Relaxed structures from a DFT study of these cases:
- interstitial Br in VSi2 (P6222); Br takes a site of Si and pushes that atom out
- a neutral Si vacancy in VSi2 (P6222)
- Br trapped at a vacancy of Si in VSi2 (P6222)
- a neutral V vacancy in VSi2 (P6222)
- Br trapped at a vacancy of V in VSi2 (P6222)
- Br migration by the interstitial mechanism in VSi2 (P6222); at rest Br takes a site of Si and pushes that atom out

They can include metastable forms, forms that only their symmetry keeps from distorting, and reference structures, such as a clean host or a free molecule. Many lattices were held, and may come from another functional. Learned potentials proposed many of the starting structures, and made any amorphous part.

A supercell (1 Br, 108 Si and 54 V atoms), relaxed in r2SCAN:
163
Lattice="0 0 12.6569 13.5951 0 0 -6.7976 11.7737 0" pbc="T T T"
Si 13.477 0.034 0.032
Si 1.69 0.693 1.01
Si 1.194 3.34 1.034
Si 10.198 3.308 1.046
Si 5.622 8.342 1.039
Si -3.419 8.467 1.049
Si 5.687 0.649 1.056
Si 10.163 0.64 1.065
V 3.511 2.019 1.053
V 7.934 1.961 1.058
V 12.423 2.011 1.058
Si 5.719 3.292 1.055
Si -1.163 4.599 1.082
Si 3.392 4.579 1.053
Si 7.902 4.564 1.057
V -3.4 5.895 1.058
V 1.132 5.888 1.058
V 5.661 5.87 1.052
Si -1.099 7.217 1.056
Si 3.398 7.185 1.058
Si 7.968 7.192 1.078
Si 1.101 8.478 1.06
V -5.667 9.842 1.066
V -1.105 9.809 1.064
V 3.327 9.762 1.07
Si -3.227 11.051 1.069
Si 1.16 11.134 1.06
Si 5.423 10.682 1.388
Br -0.002 1.224 3.105
V 11.296 0.025 3.236
Si 4.564 1.267 3.175
Si 9.046 1.272 3.171
Si 2.379 2.737 3.168
Si 6.805 2.653 3.171
Si 11.232 2.728 3.173
V 0.005 3.924 3.159
V 4.548 3.943 3.172
V 9.055 3.942 3.171
Si -2.269 5.232 3.172
Si 2.268 5.23 3.167
Si 6.801 5.203 3.17
Si 4.534 6.55 3.171
Si 0.003 6.584 3.167
Si 9.068 6.562 3.175
V -2.263 7.847 3.166
V 2.268 7.843 3.176
V 6.801 7.81 3.18
Si -4.493 9.097 3.167
Si 0.007 9.118 3.176
Si 4.499 9.067 3.217
Si -2.232 10.479 3.2
Si 2.243 10.494 3.18
V -4.513 11.748 3.205
V 0.005 11.77 3.172
Si 6.878 10.287 3.256
V 1.138 1.956 5.227
Si 3.448 0.641 5.276
Si 7.95 0.64 5.282
V 5.673 1.961 5.281
V 10.198 1.956 5.274
Si -1.176 3.308 5.283
Si 3.398 3.293 5.294
Si 7.902 3.288 5.276
Si 1.162 4.566 5.268
Si 5.699 4.564 5.281
Si 10.22 4.569 5.272
V -1.13 5.888 5.272
V 3.398 5.885 5.283
V 7.932 5.889 5.28
Si -3.421 7.21 5.276
Si 1.1 7.208 5.281
Si 5.631 7.208 5.282
Si -1.107 8.483 5.278
Si 3.402 8.476 5.305
Si 7.966 8.474 5.285
V -3.391 9.807 5.277
V 1.126 9.807 5.287
V 5.644 9.817 5.291
Si -5.675 11.118 5.311
Si -1.147 11.136 5.289
Si 3.327 11.112 5.292
Si 12.397 0.593 5.422
Si 1.121 0.65 7.343
Si 5.642 0.64 7.385
Si 10.15 0.646 7.378
V 3.401 1.96 7.379
V 7.925 1.964 7.381
V 12.451 1.975 7.393
Si 1.157 3.285 7.364
Si 5.693 3.288 7.385
Si 10.205 3.293 7.366
Si -1.165 4.571 7.383
Si 3.367 4.562 7.387
Si 7.899 4.564 7.383
V 1.13 5.879 7.383
V 5.665 5.887 7.385
V 10.194 5.887 7.378
Si -1.103 7.209 7.381
Si 3.423 7.204 7.392
Si 7.958 7.208 7.385
Si -3.416 8.483 7.373
Si 1.102 8.481 7.391
Si 5.63 8.474 7.386
V -5.664 9.81 7.381
V -1.127 9.807 7.383
V 3.391 9.805 7.401
Si -3.354 11.13 7.368
Si 1.155 11.132 7.39
Si 5.681 11.105 7.405
V 2.289 0.022 9.437
Si 0.055 1.281 9.413
V 4.5 11.754 9.442
V 6.796 0.003 9.494
Si 4.543 1.288 9.479
Si 9.043 1.274 9.483
Si 6.796 2.65 9.489
Si 2.275 2.662 9.482
Si 11.299 2.698 9.454
V 0 3.93 9.481
V 4.53 3.925 9.488
V 9.061 3.93 9.488
Si -2.267 5.221 9.489
Si 2.265 5.204 9.486
Si 6.797 5.2 9.491
Si 0.002 6.578 9.49
Si 4.527 6.566 9.485
Si 9.062 6.565 9.488
V 2.268 7.85 9.494
V 6.8 7.844 9.485
V -2.264 7.85 9.486
Si -4.517 9.098 9.464
Si 0.003 9.127 9.493
Si 4.528 9.114 9.503
Si -2.252 10.503 9.481
Si 2.256 10.496 9.5
Si 6.76 10.477 9.452
Si 12.225 1.076 11.281
Si -5.451 10.827 11.353
Si 3.458 0.633 11.577
Si 7.954 0.635 11.602
V 1.103 1.968 11.589
V 5.668 1.957 11.596
V 10.124 2.01 11.599
Si 3.374 3.299 11.589
Si 7.889 3.29 11.601
Si -1.178 3.427 11.619
Si 1.166 4.584 11.587
Si 5.689 4.559 11.596
Si 10.193 4.593 11.598
V -1.138 5.904 11.6
V 3.4 5.885 11.595
V 7.931 5.885 11.602
Si -3.408 7.2 11.595
Si 1.107 7.212 11.601
Si 5.637 7.183 11.573
Si 7.97 8.401 11.615
Si -1.094 8.487 11.599
Si 3.423 8.479 11.603
V -3.342 9.777 11.586
V 1.134 9.81 11.604
V 5.695 9.799 11.617
Si -1.14 11.128 11.602
Si 3.376 11.132 11.606

A supercell (1 Br, 108 Si and 54 V atoms), relaxed in r2SCAN:
163
Lattice="0 0 12.6569 13.5951 0 0 -6.7976 11.7737 0" pbc="T T T"
Si -3.334 8.435 0.901
Si 5.635 11.221 0.932
Si 1.14 0.611 1.005
Si 5.653 0.646 1.046
Si 10.143 0.641 1.049
V 3.406 1.973 1.046
V 7.932 1.964 1.049
V 12.431 1.977 0.992
Si 1.181 3.318 1.022
Si 10.219 3.296 1.049
Si -1.166 4.574 1.037
V 1.131 5.89 1.048
Si 7.963 7.182 1.032
Si 5.589 8.427 0.997
Si 1.102 8.491 1.048
V -5.652 9.796 1.011
V -1.14 9.808 1.048
V 3.389 9.807 1.041
Si 1.154 11.134 1.044
Si -3.333 11.165 1.033
Si 5.695 3.289 1.053
Si 3.381 4.569 1.052
Si 7.903 4.559 1.05
V -3.385 5.903 1.054
V 5.658 5.886 1.053
Si -1.083 7.202 1.055
Si 3.4 7.201 1.05
Si 6.356 10.065 2.786
Si 0.161 1.67 2.903
Si 4.567 1.325 3.14
Si 2.237 10.502 3.143
V 4.529 11.752 3.148
V 6.811 0.02 3.161
V 2.302 0.069 3.158
Si 9.063 1.281 3.161
Si 11.324 2.648 3.156
Si 2.344 2.719 3.176
Si 6.81 2.651 3.163
V 4.54 3.935 3.167
V 9.065 3.906 3.159
V 0.001 3.992 3.156
Si -2.257 5.197 3.159
Si 2.261 5.224 3.165
Si 6.785 5.181 3.164
Si 9.061 6.402 3.163
Si 4.515 6.523 3.158
Si -0.007 6.576 3.168
V 2.24 7.831 3.167
V 6.793 7.773 3.152
V -2.286 7.86 3.159
Si 4.361 9.011 3.205
Br -4.549 9.132 3.172
Si -0.003 9.12 3.158
Si -2.166 10.587 3.155
Si -6.741 11.678 4.17
Si 7.949 0.649 5.278
Si 3.552 0.699 5.259
V 1.159 1.942 5.282
V 5.689 1.971 5.28
V 10.15 1.989 5.283
Si -1.158 3.296 5.277
Si 3.387 3.306 5.3
Si 7.903 3.297 5.276
Si 1.161 4.563 5.279
Si 5.693 4.561 5.286
Si 10.223 4.566 5.274
V -1.14 5.888 5.276
V 3.389 5.886 5.283
V 7.916 5.904 5.279
Si -3.422 7.191 5.288
Si 1.091 7.203 5.282
Si 5.591 7.188 5.275
Si -1.097 8.478 5.271
Si 3.378 8.466 5.323
V -3.322 9.79 5.271
V 1.122 9.806 5.275
V 5.64 9.809 5.272
Si -1.11 11.133 5.291
Si 3.293 11.096 5.265
Si 7.831 8.434 5.442
Si 12.112 0.695 5.515
Si -5.213 11.152 5.614
Si 10.138 0.636 7.408
Si 5.654 0.652 7.391
V -1.127 1.994 7.435
V 3.408 1.968 7.398
V 7.931 1.966 7.388
Si 1.17 3.301 7.384
Si 5.695 3.29 7.392
Si 10.219 3.3 7.393
Si -1.162 4.572 7.383
Si 3.375 4.566 7.396
Si 7.898 4.559 7.386
V 1.132 5.884 7.386
V 5.658 5.883 7.395
V 10.191 5.888 7.38
Si -1.107 7.211 7.382
Si 3.419 7.198 7.401
Si 7.952 7.167 7.438
Si -3.423 8.482 7.395
Si 1.1 8.485 7.387
Si 5.626 8.475 7.393
V -1.13 9.81 7.387
V 3.391 9.808 7.397
Si -3.321 11.141 7.425
Si 1.154 11.129 7.387
Si 5.699 11.091 7.434
Si 1.085 0.705 7.468
V 7.923 9.785 7.47
V 2.273 -0.001 9.501
V 6.8 0.001 9.496
V 11.322 0.005 9.492
Si -0.005 1.293 9.52
Si 4.539 1.277 9.496
Si 9.055 1.284 9.503
Si 6.797 2.649 9.497
Si 2.271 2.658 9.499
Si 11.312 2.661 9.502
V -0.001 3.931 9.488
V 4.532 3.925 9.495
V 9.059 3.928 9.496
Si -2.266 5.203 9.488
Si 2.266 5.204 9.492
Si 6.795 5.194 9.496
Si 0.001 6.578 9.488
Si 4.528 6.573 9.494
Si 9.066 6.56 9.495
V -2.258 7.848 9.489
V 2.264 7.853 9.493
V 6.795 7.85 9.498
Si -4.514 9.113 9.51
Si 0.005 9.127 9.492
Si 4.524 9.124 9.498
Si -2.245 10.491 9.505
Si 2.26 10.5 9.495
Si 6.795 10.502 9.524
Si 7.956 0.64 11.6
Si 3.431 0.653 11.592
Si 12.483 0.669 11.55
V 1.133 1.97 11.6
V 5.666 1.965 11.603
V 10.193 1.969 11.602
Si -1.162 3.311 11.584
Si 3.373 3.295 11.601
Si 7.902 3.287 11.602
Si 1.158 4.578 11.586
Si 5.692 4.56 11.603
Si 10.224 4.563 11.6
V -1.129 5.89 11.589
V 3.398 5.886 11.597
V 7.936 5.883 11.599
Si -3.415 7.174 11.553
Si 1.105 7.212 11.598
Si 5.643 7.185 11.578
Si -1.101 8.488 11.594
Si 3.424 8.482 11.598
Si 7.956 8.479 11.592
V -3.392 9.821 11.584
V 1.134 9.811 11.6
V 5.662 9.803 11.594
Si -5.688 11.13 11.584
Si -1.157 11.139 11.6
Si 3.364 11.135 11.593

A supercell (1 Br, 107 Si and 54 V atoms), relaxed in r2SCAN:
162
Lattice="0 0 12.6569 13.5951 0 0 -6.7976 11.7737 0" pbc="T T T"
Si 10.216 3.291 1.049
Si -3.429 8.479 1.049
Si -3.252 11.095 1.048
Br 1.067 0.616 1.055
Si 10.147 0.646 1.058
Si 5.665 0.652 1.055
V -1.127 1.952 1.058
V 3.408 1.967 1.054
V 7.934 1.964 1.056
Si 5.706 3.294 1.054
Si 1.185 3.41 1.06
Si -1.169 4.565 1.06
Si 3.398 4.58 1.054
Si 7.905 4.564 1.054
V -3.398 5.887 1.054
V 1.142 5.901 1.054
V 5.668 5.888 1.053
Si -1.101 7.213 1.054
Si 3.424 7.209 1.053
Si 7.958 7.202 1.06
Si 1.11 8.49 1.054
Si 5.633 8.464 1.05
V -5.669 9.822 1.05
V -1.116 9.812 1.054
V 3.375 9.797 1.054
Si 5.536 11.045 1.054
Si 1.158 11.134 1.056
V 2.266 -0.001 3.139
V 11.333 0.02 3.166
Si 4.537 1.276 3.16
Si 9.057 1.278 3.172
Si 2.277 2.677 3.182
Si 6.798 2.651 3.167
Si 11.3 2.669 3.162
V -0.004 3.918 3.17
V 4.535 3.925 3.162
V 9.063 3.927 3.166
Si -2.268 5.208 3.167
Si 2.266 5.208 3.165
Si 6.797 5.203 3.164
Si -0.002 6.572 3.165
Si 4.532 6.571 3.164
Si 9.064 6.573 3.166
V -2.268 7.848 3.163
V 2.266 7.848 3.167
V 6.797 7.848 3.159
Si -4.532 9.121 3.156
Si 0.003 9.12 3.166
Si 4.527 9.119 3.164
Si -2.251 10.485 3.18
Si 2.264 10.499 3.164
Si 6.778 10.48 3.177
V 0.001 11.772 3.168
Si -0.098 1.338 3.324
Si 3.423 0.641 5.266
Si 7.955 0.639 5.277
Si 12.451 0.627 5.327
V 1.137 1.971 5.298
V 5.663 1.961 5.273
V 10.188 1.965 5.282
Si -1.165 3.287 5.285
Si 3.38 3.29 5.28
Si 7.902 3.287 5.276
Si 1.16 4.562 5.279
Si 5.694 4.563 5.272
Si 10.22 4.564 5.277
V -1.134 5.885 5.276
V 3.398 5.887 5.273
V 7.929 5.886 5.272
Si -3.427 7.212 5.273
Si 1.105 7.209 5.275
Si 5.638 7.211 5.27
Si -1.107 8.486 5.273
Si 3.425 8.487 5.274
Si 7.958 8.488 5.267
V -3.403 9.811 5.269
V 1.133 9.811 5.274
V 5.662 9.815 5.271
Si -5.686 11.141 5.269
Si -1.159 11.138 5.277
Si 3.361 11.135 5.274
Si 1.101 0.636 7.383
Si 5.637 0.638 7.382
Si 10.162 0.637 7.388
V -1.134 1.965 7.394
V 3.398 1.962 7.383
V 7.931 1.963 7.384
Si 1.162 3.292 7.394
Si 5.695 3.288 7.383
Si 10.226 3.288 7.388
Si -1.16 4.566 7.388
Si 3.371 4.563 7.384
Si 7.904 4.564 7.383
V -3.396 5.888 7.383
V 1.133 5.888 7.385
V 5.665 5.887 7.381
Si -1.105 7.211 7.383
Si 3.425 7.21 7.381
Si 7.961 7.212 7.378
Si -3.423 8.486 7.378
Si 1.105 8.487 7.383
Si 5.633 8.482 7.377
V -5.663 9.809 7.371
V -1.132 9.811 7.38
V 3.397 9.811 7.383
Si -3.365 11.134 7.373
Si 1.159 11.135 7.384
Si 5.683 11.13 7.383
Si 6.768 10.47 9.439
V 2.275 -0.001 9.469
V 6.798 -0.001 9.493
Si 0.008 1.279 9.497
Si 4.54 1.282 9.485
Si 9.064 1.277 9.495
Si 2.266 2.644 9.5
Si 11.33 2.649 9.499
Si 6.799 2.65 9.493
V -0.002 3.921 9.497
V 4.53 3.924 9.493
V 9.063 3.924 9.494
Si -2.265 5.199 9.492
Si 2.269 5.2 9.488
Si 6.798 5.199 9.489
Si -0.002 6.573 9.492
Si 4.53 6.57 9.488
Si 9.062 6.57 9.489
V -2.268 7.849 9.49
V 2.266 7.85 9.492
V 6.795 7.84 9.483
Si -4.533 9.12 9.481
Si -0.002 9.125 9.491
Si 4.526 9.116 9.491
Si -2.267 10.498 9.486
Si 2.265 10.497 9.491
V 4.534 11.769 9.495
Si -5.687 11.018 11.442
Si 3.457 0.632 11.584
Si 7.957 0.639 11.602
Si 12.465 0.63 11.588
V 1.133 1.962 11.627
V 5.666 1.965 11.603
V 10.195 1.963 11.606
Si -1.164 3.288 11.61
Si 3.374 3.291 11.605
Si 7.905 3.285 11.602
Si 1.157 4.582 11.585
Si 5.695 4.562 11.599
Si 10.224 4.563 11.6
V -1.135 5.886 11.602
V 3.398 5.888 11.598
V 7.933 5.885 11.6
Si -3.421 7.205 11.598
Si 1.103 7.216 11.599
Si 5.636 7.204 11.594
Si -1.107 8.486 11.6
Si 3.427 8.485 11.601
Si 7.961 8.451 11.604
V -3.406 9.811 11.596
V 1.133 9.812 11.599
V 5.683 9.805 11.6
Si -1.153 11.132 11.601
Si 3.364 11.134 11.602

A supercell (1 Br, 108 Si and 53 V atoms), relaxed in r2SCAN:
162
Lattice="0 0 12.6569 13.5951 0 0 -6.7976 11.7737 0" pbc="T T T"
Si -3.409 11.013 0.858
Si 1.053 0.614 0.961
Si 5.634 0.591 1.018
Si 10.165 0.638 1.049
Si -1.166 4.566 1.047
V 1.134 5.89 1.047
V 10.193 5.878 1.05
Si -1.106 7.208 1.043
Si 7.957 7.209 1.048
Si -3.435 8.472 1.043
Si 1.112 8.481 1.033
Si 5.642 8.485 1.047
V -1.142 9.807 1.045
V 3.397 9.809 1.045
V 7.929 9.797 1.009
Si 1.168 11.129 1.046
Si 5.668 11.114 1.046
V 3.362 1.918 1.102
V 7.931 1.958 1.056
V 12.453 1.96 1.052
Si 1.133 3.258 1.052
Si 5.701 3.287 1.053
Si 10.226 3.284 1.057
Si 3.358 4.557 1.061
Si 7.904 4.562 1.056
V 5.661 5.879 1.054
Si 3.432 7.215 1.05
Br 2.957 0.303 3.002
Si 4.908 1.544 3.102
Si 6.825 10.518 3.142
V 11.339 0.006 3.162
Si -0.008 1.292 3.182
Si 9.082 1.273 3.168
Si 6.931 2.748 3.191
Si 11.342 2.652 3.171
Si 2.206 2.876 3.21
V 9.079 3.944 3.168
V -0.014 3.966 3.164
V 4.535 3.966 3.175
Si -2.262 5.209 3.163
Si 6.803 5.241 3.169
Si 2.266 5.286 3.169
Si -0.004 6.574 3.159
Si 4.542 6.591 3.167
Si 9.063 6.582 3.162
V -2.263 7.81 3.157
V 6.797 7.848 3.165
V 2.272 7.861 3.161
Si -4.547 9.092 3.165
Si 0.058 9.091 3.151
Si 4.552 9.142 3.154
Si -2.095 10.299 3.22
Si 2.28 10.502 3.16
V 0.023 11.771 3.16
Si 7.965 0.65 5.279
Si 12.492 0.652 5.275
V 1.121 1.998 5.311
V 5.681 1.986 5.305
V 10.2 1.97 5.281
Si -1.156 3.295 5.278
Si 3.395 3.276 5.299
Si 7.933 3.306 5.314
Si 1.169 4.577 5.282
Si 5.702 4.574 5.284
Si 10.233 4.57 5.279
V -1.129 5.897 5.271
V 3.406 5.904 5.283
V 7.936 5.888 5.28
Si -3.427 7.213 5.27
Si 1.11 7.224 5.274
Si 5.645 7.218 5.278
Si -1.102 8.499 5.273
Si 3.437 8.498 5.268
Si 7.962 8.499 5.274
V -3.399 9.798 5.312
V 1.139 9.822 5.272
V 5.68 9.821 5.262
Si -5.622 11.147 5.268
Si 3.376 11.145 5.274
Si -1.188 11.189 5.271
Si 3.377 0.664 5.449
Si 1.099 0.643 7.395
Si 10.167 0.645 7.383
Si 5.637 0.656 7.397
V -1.133 1.97 7.386
V 3.399 1.988 7.448
V 7.933 1.968 7.397
Si 1.165 3.302 7.398
Si 5.699 3.303 7.402
Si 10.228 3.293 7.388
Si -1.158 4.574 7.385
Si 3.372 4.582 7.392
Si 7.904 4.577 7.4
V -3.396 5.89 7.383
V 1.137 5.902 7.384
V 5.666 5.897 7.389
Si -1.101 7.217 7.38
Si 3.429 7.225 7.383
Si 7.957 7.214 7.38
Si -3.426 8.481 7.376
Si 1.109 8.498 7.377
Si 5.639 8.499 7.379
V -1.131 9.824 7.372
V 3.403 9.82 7.378
V 7.923 9.814 7.388
Si -3.382 11.11 7.434
Si 1.163 11.143 7.38
Si 5.694 11.142 7.375
V 2.262 0.002 9.494
V 6.802 0.001 9.49
V 11.324 -0.001 9.487
Si -0.008 1.276 9.488
Si 4.541 1.276 9.502
Si 9.066 1.276 9.495
Si 6.796 2.648 9.503
Si 11.327 2.648 9.494
Si 2.256 2.664 9.505
V -0.005 3.928 9.494
V 4.527 3.928 9.501
V 9.061 3.922 9.497
Si -2.267 5.197 9.491
Si 2.264 5.207 9.497
Si 6.791 5.199 9.499
Si -0.004 6.575 9.488
Si 4.526 6.575 9.494
Si 9.058 6.565 9.489
V -2.269 7.846 9.48
V 6.788 7.843 9.488
V 2.262 7.852 9.489
Si -4.546 9.107 9.465
Si 0.003 9.126 9.482
Si 4.526 9.123 9.485
Si -2.252 10.498 9.479
Si 2.265 10.498 9.487
Si 6.784 10.496 9.478
V -3.395 9.766 11.513
Si 7.954 0.639 11.6
Si 12.487 0.634 11.594
Si 3.417 0.657 11.573
V 1.119 1.966 11.574
V 5.664 1.956 11.609
V 10.197 1.961 11.602
Si -1.162 3.282 11.599
Si 3.368 3.277 11.606
Si 7.905 3.281 11.606
Si 1.16 4.56 11.605
Si 5.687 4.559 11.604
Si 10.223 4.556 11.601
V -1.131 5.881 11.595
V 3.399 5.879 11.609
V 7.93 5.877 11.602
Si -3.423 7.19 11.59
Si 1.105 7.206 11.592
Si 5.635 7.205 11.599
Si -1.103 8.476 11.588
Si 3.425 8.486 11.597
Si 7.96 8.468 11.58
V 1.132 9.809 11.593
V 5.658 9.806 11.586
Si -5.699 11.104 11.556
Si -1.162 11.112 11.58
Si 3.366 11.134 11.596

A supercell (1 Br, 108 Si and 53 V atoms), relaxed in r2SCAN:
162
Lattice="0 0 12.6569 13.5951 0 0 -6.7976 11.7737 0" pbc="T T T"
Si 5.647 0.626 1.03
Si 10.159 0.641 1.042
V 7.939 1.966 1.044
V 12.446 1.974 1.033
Si 1.139 3.288 1.035
Si 10.219 3.294 1.042
Si -1.167 4.57 1.043
V 1.133 5.892 1.048
V 10.197 5.882 1.047
Si -1.098 7.204 1.043
Si -3.404 8.486 1.034
Si 1.111 8.48 1.042
V -1.116 9.8 1.033
V 3.391 9.808 1.044
Si 1.17 11.132 1.043
Si 5.683 11.149 1.029
Si 1.179 0.641 1.11
V 3.4 1.971 1.062
Si 5.692 3.285 1.054
Si 3.365 4.564 1.058
Si 7.903 4.564 1.051
V 5.665 5.887 1.059
Si 3.427 7.209 1.051
Si 7.965 7.21 1.058
Si 5.638 8.488 1.054
V 7.93 9.803 1.061
Si -3.444 11.133 1.111
V 6.817 0.002 3.144
Si -0.113 1.359 3.133
Si 4.654 1.367 3.1
Si 2.254 2.79 3.125
Si -4.519 8.982 3.124
Si -2.155 10.415 3.134
Si 6.673 10.404 3.099
V 4.512 11.772 3.144
Si 9.066 1.278 3.155
Si 6.828 2.672 3.153
Si 11.308 2.669 3.154
V 9.065 3.928 3.16
V -0.013 3.951 3.154
V 4.539 3.956 3.166
Si -2.262 5.207 3.16
Si 2.265 5.236 3.163
Si 6.796 5.206 3.169
Si 9.065 6.537 3.162
Si -0.003 6.566 3.16
Si 4.534 6.567 3.168
V -2.252 7.822 3.154
V 2.265 7.846 3.16
V 6.791 7.818 3.166
Si 0.021 9.105 3.154
Si 4.5 9.101 3.153
Si 2.264 10.496 3.155
Br -4.537 11.771 4.01
Si 7.974 0.645 5.27
Si 12.384 0.702 5.253
V 1.1 1.946 5.264
V 5.705 1.975 5.262
V 10.18 1.973 5.274
Si -1.172 3.3 5.271
Si 3.371 3.266 5.275
Si 7.917 3.299 5.279
Si 1.156 4.569 5.273
Si 5.694 4.569 5.281
Si 10.221 4.568 5.276
V -1.133 5.887 5.271
V 3.395 5.881 5.279
V 7.935 5.893 5.279
Si -3.421 7.205 5.272
Si 1.109 7.206 5.276
Si 5.636 7.205 5.281
Si -1.093 8.473 5.271
Si 3.412 8.475 5.279
Si 7.958 8.509 5.275
V -3.364 9.828 5.264
V 1.149 9.8 5.274
V 5.625 9.798 5.262
Si -1.055 11.072 5.253
Si 3.355 11.129 5.269
Si 3.809 0.641 5.598
Si -6.078 11.133 5.602
Si 5.671 0.644 7.418
Si 10.161 0.644 7.384
V 3.4 1.987 7.448
V 7.926 1.963 7.384
V 12.455 1.967 7.39
Si 1.162 3.3 7.384
Si 5.699 3.299 7.396
Si 10.222 3.29 7.383
Si -1.162 4.564 7.383
Si 3.373 4.566 7.386
Si 7.901 4.566 7.388
V -3.4 5.891 7.382
V 1.134 5.883 7.382
V 5.665 5.887 7.389
Si -1.103 7.209 7.383
Si 3.429 7.208 7.388
Si 7.957 7.208 7.386
Si -3.428 8.474 7.384
Si 1.107 8.484 7.383
Si 5.63 8.475 7.396
V -1.125 9.807 7.39
V 3.404 9.811 7.384
V 7.93 9.787 7.448
Si 1.169 11.13 7.384
Si 5.659 11.129 7.418
Si 1.148 0.718 7.469
Si -3.413 11.057 7.468
V 2.266 0 9.524
V 11.323 0.006 9.5
Si -0.018 1.287 9.514
Si 4.529 1.271 9.521
Si 9.06 1.28 9.492
Si 2.258 2.662 9.522
Si 6.799 2.651 9.497
Si 11.324 2.656 9.491
V -0.002 3.929 9.492
V 4.53 3.925 9.504
V 9.063 3.927 9.492
Si -2.267 5.202 9.489
Si 2.267 5.203 9.493
Si 6.796 5.2 9.496
Si 0.002 6.571 9.489
Si 4.534 6.574 9.496
Si 9.063 6.571 9.493
V -2.263 7.845 9.492
V 2.267 7.847 9.492
V 6.799 7.848 9.504
Si -4.523 9.111 9.522
Si 0.005 9.117 9.491
Si 4.531 9.123 9.497
Si -2.248 10.487 9.513
Si 2.269 10.494 9.492
Si 6.801 10.502 9.521
V 0.007 11.768 9.5
Si 3.429 0.627 11.631
Si 7.961 0.64 11.599
Si 12.492 0.639 11.6
V 1.125 1.959 11.611
V 5.672 1.965 11.603
V 10.199 1.964 11.597
Si -1.162 3.291 11.593
Si 3.375 3.281 11.612
Si 7.904 3.29 11.6
Si 1.161 4.566 11.597
Si 5.694 4.567 11.605
Si 10.223 4.566 11.594
V -1.133 5.887 11.593
V 3.401 5.884 11.603
V 7.929 5.889 11.603
Si -3.427 7.207 11.597
Si 1.107 7.208 11.594
Si 5.636 7.207 11.605
Si -1.103 8.483 11.593
Si 3.425 8.483 11.6
Si 7.954 8.493 11.611
V -3.39 9.815 11.61
V 1.131 9.81 11.597
V 5.658 9.809 11.603
Si -5.694 11.146 11.631
Si -1.162 11.135 11.6
Si 3.369 11.133 11.598
